When dissociative ionization of gas-phase WCl₂Br by electron impact to give WCl₂⁺ + Br + 2e⁻ is calculated with CCSD(T)//ωB97X-D3(BJ) (remark: not checked against measurements), the thermochemical threshold at 0 K is 11.73 eV.

We ran TASK on r2SCAN geometries on bulk ZnO (P63mc) in which calcium occupies 6.25% of the zinc positions (impurity density 2.6×10²¹ cm⁻³) (periodic charge-neutral doping, pristine r2SCAN lattice constants, SOC not included) (remark: not checked against measurements) and found that its host-band free-carrier count per dopant is 0.00.

When the aqueous cleavage of the Si-Si bond of Si(OSiH3)3-SiH3 (a cluster model of silicon under its native oxide) by water (model with 3 extra explicit waters, reacting associatively in pure water) is calculated with r2SCAN-D4/SMD//B3LYP-D4 (remark: this method missed its lab check), the ΔGRC relative to isolated reactants (T = 25 °C) is 26.5 kJ/mol, the G(TS1) − ΣG(isolated reactants) at 25 °C (Si–O bond formation and 2 H transfers) is 82.1 kJ/mol, the relative Gibbs energy of intermediate 1 (adduct, 25 °C, separated reactants = 0) is 73.8 kJ/mol, the relative Gibbs energy of TS2 (hydrogen transfer, 25 °C, separated reactants as zero) is 74.6 kJ/mol, the Gibbs energy ΔG of the 2nd intermediate (addition complex) relative to the infinitely separated reactants at 25 °C is 74.3 kJ/mol and the Gibbs energy of the third transition state relative to the separated reactants (Si-Si breaks and H transfer, 25 °C) is 113.6 kJ/mol.

When Cl on N's site in h-BN in P63/mmc is calculated with r2SCAN+rVV10, the closest chlorine–boron distance, charge state +2 is 1.88 angstrom, the Cl off-site displacement, q = +2 is 0.81 angstrom, the closest chlorine–boron distance, charge state +1 is 1.87 angstrom, the Cl off-site displacement, q = +1 is 1.08 angstrom, the closest chlorine–boron distance, charge state 0 is 1.83 angstrom and the Cl off-site displacement, q = 0 is 1.38 angstrom.

We ran r2SCAN+rVV10 on a free-standing (010) film of 6 cation layers cut from monoclinic (P21/c) Hf0.5Zr0.5O2 (Hf and Zr in alternate planes, with 3 H2O taken up on each face per 27 Å² cell) (remark: not checked against measurements) and found that its surface stress along the 5.11 Å cell edge (tensile positive) is -1.12 N/m, its transverse surface stress (90° to the 5.11 Å cell axis, tensile > 0) is -1.20 N/m and its magnitude of the surface stress fxy (x along the 5.11 Å cell edge) is 0.62 N/m.

When In₂Mg₅ in Ibam, #72 (r²SCAN geometry, c < a < b setting) is calculated with r2SCAN + SOC + Boltzmann transport with a constant mean free path (remark: the same calculation in r2SCAN missed its lab check), the ordinary RH at 295 K (H ∥ a, low-field limit, negative if electron-like) is -1.89 ×10⁻¹⁰ m³/C, the low-field ordinary Hall constant at 295 K for a field applied along the b direction (positive if hole-like) is -1.32 ×10⁻¹⁰ m³/C, the ordinary weak-field Hall coefficient at 295 K with the field along the c axis (negative for electron-like carriers) is 0.380 ×10⁻¹⁰ m³/C and the low-field ordinary Hall constant at 295 K, averaged over field directions (positive if hole-like) is -0.946 ×10⁻¹⁰ m³/C.

When the reaction Rh(cod)(Cp)* + O* → Rh(cod)* + cyclo[CH(O)CHCHCHCH]* on Rh(111) precovered with 5.1 O per nm² (1.57 nm² cell, cod: 1,5-cyclooctadiene) is calculated with r2SCAN+rVV10//rev-vdW-DF2 (remark: the same calculation in rev-vdW-DF2 missed its lab check on clean surfaces' barriers; the path may rise further; only an estimate, as no saddle converged; the slab's lower magnetic state isn't used), the activation energy relative to the separately adsorbed reactants is 1.23 eV.

When a H interstitial defect (Hᵢ) in quartz (silica) in P3₂21, #154 (ground-state configuration along the migration path) is calculated with r2SCAN (remark: not checked against measurements), the min eig(Pij), elastic dipole tensor, q = +1, EF − E_VBM = 0 (positive for expansion) is -1.5 eV, the intermediate principal component of the defect elastic dipole in charge state +1, Fermi energy at the valence-band maximum, positive for a defect that expands the host is 0.2 eV and the highest elastic dipole principal value for the defect with charge +1, Fermi level at the top of the valence band (expansion positive) is 0.8 eV.

We ran r2SCAN ΔSCF on r2SCAN+rVV10 geometries on an O atom (bonded to H and C, and to Ge of the surface) of intact adsorbed iPrOH on bare Ge(100), with buckled dimers (p(2×2)) (coverage 0.78 per nm²) (remark: not checked against measurements) and found that its core-level O 1s binding-energy shift (relative to O bonded to H and C in gaseous iPrOH) is -0.10 eV, its initial-state part of the O 1s shift (relative to O bonded to H and C in gaseous iPrOH) is 2.78 eV and its final-state (screening) part of the O 1s shift (relative to O bonded to H and C in gaseous iPrOH) is -2.88 eV.

When the gas-phase dissociative ionization e⁻ + Hf(NEtMe)3 → Hf(NEtMe)2⁺ (rearranged) + NEtMe + 2 e⁻ is calculated with PBE0-D3(BJ)//ωB97X-D3(BJ) (remark: not checked against measurements), the thermochemical threshold at 0 K is 8.96 eV.

When the band of the Si-H stretch of SiH bonded to three Si (one mode per cell) at the reacting site after the step SiH2Cl2(g) → SiHCl2* + H* (at two bonded surface atoms (bare Ge and bare Ge)) on Si(110) slab with H atoms on the remaining surface sites (1.3 nm² supercell) is calculated with rev-vdW-DF2 (remark: the product may have lower forms), the mean internuclear distance r of the bonds taking part in the stretch is 1.504 angstrom.

When the aqueous cleavage of the Ge-O bond of Ge(OH)3-OSiH3 (a cluster model of SiGe's oxide) by water (3 further explicit waters, in pure water, associative path) is calculated with LC-ωPBE-D3(BJ)/SMD//B3LYP-D4 (remark: this method missed its lab check), the activation free energy at 25 °C (largest rise from the reactants or any earlier minimum) is 54.0 kJ/mol and the log10 of the reaction rate per bond in 1/s from the Eyring equation for pure water at 25 °C is 3.3.

We ran r2SCAN on LaPd₂Sb₂ in P4/nmm, #129 (DFT-r2SCAN optimised crystal structure) and found that its Fermi velocity averaged over the Fermi surface is 6.60 ×10⁵ m/s.

We ran rev-vdW-DF2 on OH adsorbed on Si-terminated NbSi2(10-12) and found that its d_min(O–Si), adsorbate O to surface Si is 1.75 angstrom, its d_min(O–Nb), adsorbate O to surface Nb is 2.30 angstrom and its d(O–H) in the adsorbate is 0.98 angstrom.

We ran ωB97M-V//r2SCAN+rVV10 on the reaction GeH4(g) + H* → GeH3* + H2(g) (exchange with a surface group; the molecule's Ge atom gives one of its own H atoms to the leaving group, and takes the surface's) at a surface Si atom on strained Si₀.₇₅Ge₀.₂₅(001)-(2×1):H, lattice-matched in plane to Si (strain −1.0%) (surface cell area 2.36 nm²) (remark: not checked against measurements; a higher saddle may lie on the way; one random arrangement of the alloy; other bonds change too) and found that its surface reaction barrier from the adsorbed reactant, E_act is 2.24 eV, its apparent barrier referenced to separated reactants is 1.97 eV, its reverse barrier from the adsorbed products is 2.28 eV and its overall barrier height, largest energy difference between any state and a later, higher one, counting desorption is 2.24 eV.

We ran r2SCAN+rVV10 on rescaled r2SCAN geometries on the N–vacancy complex in iridium in Fm3̄m, #225 (equilibrium vacancies, 1 bar NH₃ + 1 bar H₂, compound formation excluded) (remark: not checked against measurements) and found that its common logarithm of the equilibrium N-to-host atom ratio in solid solution at 100 °C is -57.9, its common logarithm of the equilibrium N-to-host atom ratio in solid solution at 400 °C is -31.1 and its common logarithm of the equilibrium N-to-host atom ratio in solid solution at 800 °C is -18.5.

We ran r2SCAN+rVV10 on Mo(CO)6 adsorbed on Cu native-oxide surrogate, Cu₂O(100) with 5.6 bridging OH per square nanometer (1.43 nm² surface unit cell) and found that its change in the surface-normal dipole moment per cell on adsorption, positive if its positive end is on the vacuum side is 0.02 e Å, its ZPE correction to the adsorption energy is 0.02 eV and its molar entropy of adsorption (harmonic) at 250 °C and 1 bar is -168 J/(mol K).

We ran a collision-limit estimate on PBE0-D3(BJ) on the gas-phase reaction CaH2 → CaH + H (remark: not checked against measurements) and found that its log₁₀ of the upper-bound high-pressure-limit rate coefficient in s⁻¹ at 200 °C is -10.7, its log₁₀ of the upper-bound high-pressure-limit rate coefficient in s⁻¹ at 300 °C is -6.1 and its log₁₀ of the upper-bound high-pressure-limit rate coefficient in s⁻¹ at 400 °C is -2.9.

We ran rev-vdW-DF2 on an ordered monolayer of the phosphonic acid C8H19O3P (R-PO(OH)2 → RPO3H* + ½ H2, R = octyl) on bare Co(0001) substrate (areal density 4.76 nm⁻², 1-molecule supercell) and found that its total number of gauche linkages in the tails is 0 per cell, its average number of bonds to the surface is 3 per molecule and its mean bonding distance between oxygen in the molecule and cobalt in the surface is 2.14 angstrom.

When the gas-phase reaction Si(CH3)3(OCH3) + SiH3NHSiH3 → Si(CH3)3(N(SiH3)2) + CH3OH (second reactant: a molecular model of an imide bridge; surface modeled: silicon nitride) is calculated with ωB97X-D3(BJ), the length of the newly formed Si–N bond in the first product is 1.75 angstrom, the first-product Mayer bond order for the newly created Si–N bond is 0.99, the Hirshfeld charge of the reaction-site Si atom in the first product is 0.43 e, the d(H–O) of the new bond in the second product is 0.96 angstrom and the Mayer bond order of the new H-O bond in the second product is 0.98.

When a Zn atom (neighbours O at 1.90, 1.90 and 1.92 Å; H at 1.71 Å; nearest metal Ga at 3.12 Å; 1.71 Å from the defect) at interstitial H (charge 0; as H on metal; nearest metals Zn at 1.7 Å, Zn at 2.0 Å, Ga at 2.7 Å, Zn at 2.9 Å and In at 3.2 Å) in InGaZnO₄ (amorphous) is calculated with HSE06 on r2SCAN geometries (remark: a learned potential made the glass; this form is never the stable one in HSE06), the atomic s spin population ρs in the PAW sphere is -0.008 electrons, the atomic p spin population (PAW sphere) is 0.022 electrons and the local d spin magnetization in the PAW sphere is 0.060 electrons.

When SiClN(CH₃)₂ adsorbed on the Si-terminated Mo₅Si₃(110) surface is calculated with RPBE//rev-vdW-DF2 (remark: the same calculation in rev-vdW-DF2 missed its lab check), the formation energy relative to CH₄(g), NH₃(g), SiH₄(g), HCl(g) and H₂(g) is 1.00 eV.

We ran RPBE//rev-vdW-DF2 on the reaction Si(CH3)2(OC(CF3)(CHC(CF3)(O)))* → hfac* + Si(CH3)2* on Ru(0001) (hfac: hexafluoroacetylacetonate) (remark: not checked against measurements) and found that its reaction energy E_rxn, non-interacting separate adsorbates is -0.11 eV.

We ran r2SCAN on an O atom (bonded to 1 In, 1 Ga and 1 Zn at 1.86 to 2.12 Å) in non-crystalline In–Ga–Zn oxide with [In]:[Ga]:[Zn] = 1:3:6 (undefected host, quenched structure no. 1) (remark: such values missed their lab check; a learned potential made the glass) and found that its nuclear quadrupole coupling constant C_Q of ¹⁷O is 5.11 MHz and its quadrupolar asymmetry is 0.42.

We ran ωB97X-D3(BJ) on the gas-phase reaction Pt(CH₂CHCH₂)₂ + HCl → Pt(CH₂CHCH₂)Cl + CH₃CHCH₂ and found that its internuclear separation of the reacting Pt–C bond in the first reactant is 2.11 angstrom, its MBO of the reacting Pt–C bond in reactant 1 is 1.77, its first reactant's Hirshfeld charge on platinum is 0.27 e, its H–Cl bond length (reacting bond, second reactant) is 1.28 angstrom and its Mayer bond order in reactant 2 of the H–Cl bond involved in the reaction is 0.99.

When the etch step HCl(g) → Cl (on 1 Ga) + H (on 1 N) (HCl splitting its H-Cl bond, starting over Ga and N) on bare (101̄0)-oriented GaN substrate (0.99 nm² supercell) is calculated with r2SCAN+rVV10, the highest occupied level of the slab relative to the vacuum level before reaction is -5.88 eV, the LUMO level of the slab before the etch step (E_vac = 0) is -3.96 eV and the shift in the cell's outward dipole moment in the adsorbed-product state, referenced to the surface before the step is -0.24 e Å.

We ran r2SCAN+rVV10 on SiHCl3 adsorbed on bare θ-TaN(0001), ending in Ta (coverage 1.12 per nm², intact) (remark: the surface is metastable, as it has a lower form; at best metastable, as a reacted form is lower in r2SCAN+rVV10) and found that its q_ads (Bader, net) is -0.20 e and its change in surface work function due to the adsorbate is -1.49 eV.

When one oxygen atom incorporated on the tungsten sublattice of tetragonal WSi₂ at 5.1 Å below the silicon-terminated (112) face (O shifts off the site during geometry optimization) is calculated with BEEF-vdW on rescaled rev-vdW-DF2 geometries (remark: the same calculation in rev-vdW-DF2 missed its lab check on pure metals), the ΔE for host + H₂O(g) → host with O replacing one W + H₂(g) + W(s) is 3.50 eV.

We ran LDA on r2SCAN+rVV10 geometries on a shorted capacitor of wurtzite AlN (0001) between Ni(111) electrodes (8 cation planes thick, fcc Ni strained to fit the film, abrupt single-domain model) (remark: not checked against measurements) and found that its Ez in the film (+z along the out-of-plane polarization) is 1.1 MV/cm.

When the AlH(CH₃)₂I* + TiI₃* ⟶ Ti(CH₃)I₃* + AlH(CH₃)I* step at the Al-terminated γ-TiAl (110) slab is calculated with rev-vdW-DF2 (remark: this method puts whole depositions too far uphill; an adsorbate has partly split), the reaction energy E_rxn, non-interacting separate adsorbates is -0.19 eV.

When the reaction La(SH)(g) → La(g) + SH(g) is calculated with ωB97M-V//ωB97X-D3(BJ) (remark: not checked against measurements; spin-contaminated; an atom's spin-orbit lowering may be too small), the bond dissociation energy at 0 K is 3.80 eV.

We ran ωB97M-V//ωB97X-D3(BJ) on the gas-phase dissociation SiMeCl3⁻ → SiCl3⁻ + CH3 (remark: not checked against measurements) and found that its ΔE of dissociation at 0 K is 1.28 eV.